Calculated properties

Task: estimate the PET-OMat-S (machine-learned potential) result for an atomically thin sheet of Bi$_{3}$Sb$_{3}$SeS$_{2}$Te$_{6}$ (remark: doubtful: the cell and its end members may not have kept one structure).
Answer: ΔE$_{mix}$ vs. isostructural 2D BiSbSeTe$_{2}$ and 2D BiSbSTe$_{2}$ -0.198 meV per atom